Computed values

Crystal, Symmetry, System, Method, Remark, Result, expt.
Ge₂S₃, No. 14, -, r²SCAN, -, net spin moment 0.0 Bohr magnetons per atom, -
OsReSi₃WZr₃, No. 6, (0 0 1) facet, r²SCAN, -, surface formation energy 2.8 J m-2, -
Cs₃Ge₁₃Si₄, No. 227, (3 1 1) facet, r²SCAN, perhaps lowered by a distortion, surface formation energy 0.3 J m-2, -
AlCr₂, No. 139, -, r²SCAN, -, heat of formation -0.2 eV per atom, "formation enthalpy -32.7 kJ/mol, or -0.113 eV/atom (C11)"
HNi₂Pt₂, No. 166, -, r²SCAN, -, bulk modulus K 225 GPa, -
vanadyl arsenate (VO(AsO₄)), No. 9, (1 1 0) facet, r²SCAN, may be polar, surface formation energy 0.8 J m-2, -
calcium tetrafluoroborate (Ca(BF₄)₂), No. 126, -, r²SCAN, -, heat of formation -3.5 eV per atom, -
Hf₃InS₆, No. 162, -, r²SCAN, -, net spin moment 0.0 Bohr magnetons per atom, -